{"compound": "Ni2SiO4", "space_group": "Fd-3m", "system": "(100) surface", "method": "HSE06, as a correction to r²SCAN+U+rVV10", "ionisation energy by HSE06 [eV]": 8.10, "electron affinity by HSE06 at the most stable face [eV]": 3.16}
{"compound": "NiThGe2 (131)", "space_group": "#63", "system": "spin-paired calculation", "method": "DFT-r2SCAN", "surface energy [J/m²]": 1.11}
{"compound": "Hg2Cd2TeSe3", "space_group": "C2", "method": "r²SCANh", "volume [Å³ per atom]": 30.4}
{"compound": "Th2CmO6", "space_group": "#71", "method": "DFT-r2SCAN", "shear modulus [GPa]": 82, "Young's modulus [GPa]": 214}
{"compound": "Zn15In2O18", "space_group": "Amm2", "method": "DFT-r2SCAN", "shear modulus [GPa]": 40, "Young's modulus [GPa]": 111}
{"compound": "EuMg3(BF4)8", "space_group": "C2/m", "method": "r²SCAN+rVV10", "shear modulus [GPa]": 13, "Young's modulus [GPa]": 31}
{"compound": "La4Rb2O4Te3", "space_group": "#139", "method": "DFT-r2SCAN", "density [g/cm³]": 5.79, "cohesive energy [eV/atom]": 5.46}
{"compound": "FeAl3Si2", "space_group": "Pbcn", "method": "DFT-HSE06", "calculated band gap [eV]": 0.00}